{"formula": "Cs2LiAg3F6", "sg": "C2", "xc": "r2SCAN+D4", "remark": "doubtful: it includes the strain energy of another functional's geometry", "ΔHf [eV per atom]": -2.04}
{"formula": "Mo1 Se4 W1", "sg": "R3m, #160", "xc": "GFN1-xTB (tight binding)", "remark": "doubtful: it relaxed to a cell whose proportions differ from the given one's by over 8%; without LO-TO splitting", "highest-frequency Γ mode without LO–TO splitting [cm^-1]": 303}
{"formula": "B1 Bi1 Ga3 P3", "sg": "Amm2, #38", "xc": "r2SCAN+D3(BJ)", "hole conductivity effective mass (directional harmonic mean) [m₀]": 0.152}
{"formula": "Ba1 Pd1 Zn2", "sg": "R-3m, #166", "case": "under biaxial strain of +3.6% in the (0001) plane", "xc": "OFR2", "average volume per atom [Å^3/atom]": 24.6}
{"formula": "Ba1 Mo1 O8 Sr1 W1", "sg": "I-4m2, #119", "xc": "LDA+U", "total (electronic + ionic) dielectric constant": 7.2}
{"formula": "Ag7 Ni1", "sg": "Fm-3m, #225", "xc": "PBEsol", "DOS within ~0.2 eV of EF [states/eV per atom]": 0.298, "Hill shear modulus [GPa]": 42.33, "E_Hill [GPa]": 114.5, "elastic modulus C11 [GPa]": 160.0, "elastic modulus C12 [GPa]": 114.0, "elastic modulus C44 [GPa]": 63.64}
{"formula": "Co2 In3 Nb3", "sg": "P-62m, #189", "xc": "HSE06", "magnetization M [μB per atom]": 0.31}
{"formula": "Al1 Mo2 Sb3", "sg": "P-4m2, #115", "xc": "optB88-vdW", "ΔHf [eV per atom]": 0.10}
{"formula": "Co1 Ge1 Sn1", "sg": "F-43m, #216", "xc": "r2SCAN", "DOS within ~0.4 eV of EF [states/eV per atom]": 0.592, "maximum zone-centre phonon frequency ω_max of the modelled cell [cm^-1]": 217.5, "formation energy referenced to the Fm-3m phases of CoSn₂ and CoGe₂ [meV atom⁻¹]": 51.11}
{"formula": "SiC", "sg": "P-6m2", "experiment": "SiC (alpha, P63mc): density = 3.15 g/cm³ (single crystal)", "xc": "r2SCAN", "ρ [g/cm^3]": 3.710, "average nearest-neighbor distance [angstrom]": 2.082, "lattice parameter along the a axis [angstrom]": 2.850, "lattice constant c [angstrom]": 2.552, "minimum Si–neighbor distance d_min [angstrom]": 2.082}
{"formula": "As1 Mn1 Ru2", "sg": "Fm-3m, #225", "xc": "optB86b-vdW+SOC", "magnetization M [μB per atom]": 0.98}
{"formula": "In1 Ni3 Sn2", "sg": "P6/mmm, #191", "xc": "SG4", "bulk modulus B [GPa]": 128}
{"formula": "Pt6 Si4 Ti1", "sg": "P-6m2, #187", "xc": "PET-OMat-S (machine-learned potential)", "Hill shear modulus [GPa]": 44.39, "E_Hill [GPa]": 123.6, "elastic modulus C11 [GPa]": 256.5, "elastic modulus C12 [GPa]": 171.4, "elastic modulus C13 [GPa]": 154.5, "elastic modulus C33 [GPa]": 251.2}
{"formula": "CuPt-ordered In₂AsSb", "xc": "HSE06", "remark": "doubtful: it includes the strain energy of another functional's geometry", "ΔHf [eV per atom]": -0.27}
{"formula": "Fe3 Ni1", "sg": "Pmmm, #47", "xc": "MACE-MPA-0 (machine-learned potential)", "remark": "doubtful: it relaxed to a cell whose proportions differ from the given one's by over 8%", "average volume per atom [Å^3/atom]": 11.7}
{"formula": "As1 B2 In2 N3", "sg": "Pmm2, #25", "xc": "HSE06", "ΔHf [eV per atom]": 0.15}